## gas-phase conversion of SiCl(CH3)(OH)2 to SiCl(OH)3 via protonolysis by H2O with release of CH4
ωB97X-D3(BJ) results
activation entropy at 298 K and 1 bar (from separated reactants, singlet path): -179.9 J/(mol K)
zero-point contribution to the activation enthalpy (from separated reactants, singlet path): 4.8 kJ/mol

## the gas-phase protolysis Rh(EtCp)(chd) + HI → Rh(chd)I + EtCpH, EtCpH: 1-ethylcyclopentadiene, chd: 1,3-cyclohexadiene
ωB97X-D3(BJ) results
activation entropy at 298 K and 1 bar (from separated reactants, singlet path): -151.9 J/(mol K)
zero-point contribution to the activation enthalpy (from separated reactants, singlet path): 0.3 kJ/mol

## gas-phase conversion of WCl5 to WBrCl4 via protonolysis by HBr with release of HCl
ωB97X-D3(BJ) results
activation entropy at 298 K and 1 bar (from separated reactants, doublet path): -146.3 J/(mol K)
zero-point contribution to the activation enthalpy (from separated reactants, doublet path): -1.9 kJ/mol

## gas-phase conversion of Hf(CH3O)3(NH2) to Hf(CH3O)2(NH2)2 via protonolysis by NH3 with release of CH3OH
ωB97X-D3(BJ) results
activation entropy at 298 K and 1 bar (from separated reactants, singlet path): -171.6 J/(mol K)
zero-point contribution to the activation enthalpy (from separated reactants, singlet path): 0.3 kJ/mol

## exchange reaction SiF(CH3)3(g) + Al(CH3)3(g) → Si(CH3)4(g) + Al(CH3)2F(g)
ωB97X-D3(BJ) results
activation entropy at 298 K and 1 bar (from separated reactants, singlet path): -181.0 J/(mol K)
zero-point contribution to the activation enthalpy (from separated reactants, singlet path): 9.5 kJ/mol

## gas-phase protolysis Ti(N(CH3)2)3Cp + HCOOH → Ti(N(CH3)2)3(HCOO) + CpH
ωB97X-D3(BJ) results
activation entropy at 298 K and 1 bar (from separated reactants, singlet path): -178.7 J/(mol K)
zero-point contribution to the activation enthalpy (from separated reactants, singlet path): -12.5 kJ/mol

## the gas-phase reaction Ru(C2H5)Cp(CO)2 + Si(OH)3(Si(OH)3) → Ru(Si(OH)3)Cp(CO)2 + Si(OH)3(CH2CH3), second reactant: a molecular model of an oxygen vacancy, which is an Si-Si bond; surface modeled: silica
ωB97X-D3(BJ) results
activation entropy at 298 K and 1 bar (from separated reactants, singlet path): -227.2 J/(mol K)
zero-point contribution to the activation enthalpy (from separated reactants, singlet path): 4.3 kJ/mol

## exchange reaction AlF3(g) + SiCl(CH3)3(g) → AlClF2(g) + SiF(CH3)3(g)
ωB97X-D3(BJ) results
activation entropy at 298 K and 1 bar (from separated reactants, singlet path): -163.2 J/(mol K)
zero-point contribution to the activation enthalpy (from separated reactants, singlet path): 4.3 kJ/mol

## protolysis reaction RhF6(g) + (CH3)3CNH2(g) → Rh((CH3)3CNH)F5(g) + HF(g)
ωB97X-D3(BJ) results
activation entropy at 298 K and 1 bar (from separated reactants, quartet path): -134.5 J/(mol K)
zero-point contribution to the activation enthalpy (from separated reactants, quartet path): -7.0 kJ/mol

## gas-phase reaction MoOCl4 + Si(CH3)(OSiH3)3 → Mo(OSi(OSiH3)3)(CH3)Cl4, second reactant: a molecular model of a methyl; surface modeled: a low-k organosilicate
ωB97X-D3(BJ) (ωB97X-V for some structures) results
activation entropy at 298 K and 1 bar (from separated reactants, singlet path): -199.8 J/(mol K)
zero-point contribution to the activation enthalpy (from separated reactants, singlet path): 0.3 kJ/mol

## gas-phase protolysis Mo(N(CH3)2)4 + CH3CH(CH3)OH → Mo(CH3CH(CH3)O)(N(CH3)2)3 + HN(CH3)2
ωB97X-D3(BJ) results
activation entropy at 298 K and 1 bar (from separated reactants, singlet path): -196.3 J/(mol K)
zero-point contribution to the activation enthalpy (from separated reactants, singlet path): -0.5 kJ/mol

## the gas-phase ligand exchange Co(CH2CHCH2)(CO)3 + SiH2I2 → CoI(CO)3 + SiH2ICH2CHCH2
ωB97X-D3(BJ) results
activation entropy at 298 K and 1 bar (from separated reactants, triplet path): -147.1 J/(mol K)
zero-point contribution to the activation enthalpy (from separated reactants, triplet path): -8.7 kJ/mol

## gas-phase protolysis Nb(N(CH3)2)5 + H2O2 → Nb(N(CH3)2)4(OOH) + HN(CH3)2
ωB97X-D3(BJ) results
activation entropy at 298 K and 1 bar (from separated reactants, singlet path): -184.9 J/(mol K)
zero-point contribution to the activation enthalpy (from separated reactants, singlet path): 1.5 kJ/mol